First-principles data

According to rev-vdW-DF2 with HSE06 band edges, the point defect Au_i in Ge4Se3S in P-1 (ordered structure, atoms exchanged with the bulk elements) (remark: a lower state may be missing; not checked against measurements) has a formation energy with Fermi level in mid gap of 1.45 eV and a most stable charge with Fermi level in mid gap of 1 e. At the HSE06 level, the point defect Se_P in GaAl3P4 in P-43m (ordered structure, atoms exchanged with the bulk elements) (remark: not checked against measurements) shows a formation energy with Fermi level in mid gap of -0.31 eV, a most stable charge with Fermi level in mid gap of 1 e and a formation energy with Fermi level at valence band top (charge +1) of -1.46 eV. At the rev-vdW-DF2 with HSE06 band edges level, the point defect Au_i in monoclinic As2Se3 (μ_i = μ_i(pure element) for every species) (remark: a lower state may be missing; not checked against measurements) shows a formation energy with Fermi level in mid gap of 0.82 eV and a most stable charge with Fermi level in mid gap of 1 e. According to r2SCAN with HSE06 band edges, the point defect Ni_i in trigonal YOF (μ_i = μ_i(pure element) for every species) (remark: a lower state may be missing; not checked against measurements) has a formation energy with Fermi level in mid gap of 3.44 eV and a most stable charge with Fermi level in mid gap of 1 e.